Calculated properties

gas-phase electron-impact dissociative ionization AlHCl$_2$ + e⁻ → Cl⁺ + AlHCl + 2e⁻; PBE0-D3(BJ)//ωB97X-D3(BJ) (remark: not checked against measurements); thermodynamic energy threshold E$_{thr}$ at 0 K: 17.89 eV
Cl substituting for Mo at the metastable form of the coincidence interface of tetragonal MoSi2(110) with O-terminated α-quartz SiO2(0001), substituting for Mo 0.2 Å from the interface plane, towards the SiO2, one solute atom per 1.59 nm², matched at 9:7 surface cells, rotated by 19°, SiO2 strained by 4.4% and 4%; r2SCAN (remark: not checked against measurements; an idealized interface, with no sites tried inside the SiO2; the partner has distorted; the clean interface may be only metastable; the host has moments that may be an artifact; an atom of the other material was displaced; the solute relaxes over 1 Å off that site); solute segregation energy, referenced to a substitutional site in bulk MoSi$_2$ (negative values favour segregation): -8.18 eV
Si–O bond cleavage in Si(OSiH$_3$)$_2$(OH)-OSiH$_3$ (a cluster model of SiO$_2$) by F⁻ in aqueous solution, 3 added explicit waters, c(etchant) = 1 mol/L, along the associative path; DLPNO-CCSD(T)/CBS//B3LYP-D4 plus ωB97M-V/SMD solvation (remark: this method missed its lab check); reactant-complex free energy at 25 °C, referenced to the free reactants: 26.8 kJ mol⁻¹; G$_{rel}$ of the 1st TS (forming Si–F bond, 25 °C, zero at separated reactants): 41.1 kJ mol⁻¹; G(adduct intermediate) − G(separated reactants) at 25 °C: 28.5 kJ mol⁻¹; Gibbs energy of the Si–O cleavage transition state (TS2) at 25 °C measured from the reactants at infinite separation: 82.0 kJ mol⁻¹; Gibbs free energy of the product complex relative to the separated reactants at 25 °C: 33.3 kJ mol⁻¹
alpha-quartz SiO2 (P3221), interstitial H, net spin 1 μB at charge 0 and 0 μB at charge -1; DD-r2SCAN (remark: one charge is never the lowest (negative U); such barriers missed their lab check, and real ones can be far lower); classical thermal barrier for electron capture from the 1D configuration-coordinate model, starting charge state 0: 0.61 eV; nonradiative electron capture barrier in the Marcus approximation, charge state 0 before capture: 0.12 eV; non-radiative hole-capture barrier by Marcus theory, starting from charge state -1: 1.25 eV